Calculations on Cd3ZnHgSe3Te2 in Cm with HSE06 yield a calculated energy gap of 0.82 eV.
Calculations on rhombohedral Ta4W in R-3m (-4.5% uniaxial strain along [11-20]) with rev-vdW-DF2 yield an average DOS within approximately ±0.2 eV of the Fermi level of 1.046 states/eV per atom, an energy difference ΔE with respect to the unstrained lattice of 21.56 meV/atom and a tension-positive uniaxial stress of -8.592 GPa.
Calculations on tetragonal ZnSc2GeN4 in I-4 with r²SCAN0+SOC yield a calculated smallest direct gap of 5.167 eV.
Calculations on rhombohedral MnTiF6 (manganese hexafluorotitanate) in R-3 with HSE06 yield a volume of 15.7 Å3/atom.
Calculations on Zr4AgZn in P4/mmm (on the lattice of Ti4AgZn) with TPSS yield an average DOS within approximately ±0.2 eV of the Fermi level of 0.716 states/eV per atom.
With CAM-B3LYP, we obtain for GaAl2As3 in C2221 (on the lattice of GaAl2P3) a calculated smallest direct gap of 4.554 eV.
Calculations on rhombohedral CdInAsTe in R3m with r2SCAN yield a formation energy from the elements of -0.43 eV/atom.
Calculations on rhombohedral GaBAs2 in R3m (at 7.5 GPa) with M08-SO yield a calculated smallest direct gap of 3.610 eV.
Calculations on cubic In2Ge2O7 (indium germanate) in Fd-3m with r²SCAN+D3(BJ)-ATM yield a formation energy from the elements of -1.88 eV/atom.
With r²SCAN+D3(BJ)-ATM, we obtain for cubic K2TeI6 (potassium hexaiodotellurate) in Fm-3m a volume of 43.1 Å3/atom.
With r²SCAN+rVV10, we obtain for trigonal HfNbSe2Te2 in P-3m1 a calculated energy gap of 0.00 eV.
With PBEsol0, we obtain for monoclinic In8P3As4Sb in Pm a volume of 27.3 Å3/atom.
Calculations on tetragonal La4SnSe3 in I4/mmm (+1.6% uniaxial strain along [100]) with r2SCAN yield an average DOS within approximately ±0.2 eV of the Fermi level of 0.445 states/eV per atom, an energy difference ΔE with respect to the unstrained lattice of 3.448 meV/atom and a tension-positive uniaxial stress of 2.175 GPa.
Calculations on rhombohedral CdHgS2 in R3m with SCAN+rVV10 yield a volume of 25.2 Å3/atom.
With HSE06, we obtain for Cs2SrCdCl6 in Fm-3m a min. optical phonon freq. at Γ (imag. as negative) of -28.67 cm-1.
Calculations on Cr2CuRuNi2Ga2 in C222 with PET-OMat-S (machine-learned potential) (remark: not the ground state) yield a volume of 12.7 Å3/atom.